{"compound": "(010)-oriented PSbSnZn surface", "space_group": "Cc", "system": "Zn termination above P", "method": "r²SCAN+rVV10", "onset of empty surface states below the bulk CB edge [eV]": 0.31, "average surface stress (fxx + fyy)/2 (positive in tension) [N/m]": 0.4}
{"compound": "Ni3(BO3)2", "space_group": "Pnnm", "system": "(001) surface, ending in Ni over 2 O", "method": "r²SCAN+U", "onset of empty surface states below the bulk CB edge [eV]": 0.86, "average surface stress (fxx + fyy)/2 (positive in tension) [N/m]": -0.5}
{"compound": "(11-20)-oriented copper chromium diselenide surface", "space_group": "R3m", "system": "CuCrSe2 termination above CuCrSe2", "method": "r2SCAN", "onset of empty surface states below the bulk CB edge [eV]": 0.19, "average surface stress (fxx + fyy)/2 (positive in tension) [N/m]": 0.3}
{"compound": "(011)-oriented barium nitridoborate surface", "space_group": "P212121", "system": "Ba termination above N", "method": "r2SCAN", "onset of empty surface states below the bulk CB edge [eV]": 1.23, "average surface stress (fxx + fyy)/2 (positive in tension) [N/m]": -0.4}
{"compound": "gold tin fluoride Au2SnF8", "space_group": "P-1", "system": "(1-11) face, F termination above F and AuF", "method": "r²SCAN+rVV10", "onset of empty surface states below the bulk CB edge [eV]": 0.55, "average surface stress (fxx + fyy)/2 (positive in tension) [N/m]": 0.1}
{"compound": "Ag3AsSe3", "space_group": "R3c", "system": "(11-20) surface, ending in Se over half a plane of As and Ag", "method": "r2SCAN", "onset of empty surface states below the bulk CB edge [eV]": 0.97, "average surface stress (fxx + fyy)/2 (positive in tension) [N/m]": 0.4}
{"compound": "(101)-oriented Bi2OS2 surface", "space_group": "P4/nmm", "system": "BiS termination above O", "method": "r²SCAN+rVV10", "onset of empty surface states below the bulk CB edge [eV]": 0.49, "average surface stress (fxx + fyy)/2 (positive in tension) [N/m]": 0.8}
{"compound": "(011)-oriented CuRhS4Si surface", "space_group": "Imma", "system": "a half layer of Rh termination above Cu", "method": "r2SCAN", "onset of empty surface states below the bulk CB edge [eV]": 0.84, "average surface stress (fxx + fyy)/2 (positive in tension) [N/m]": -0.3}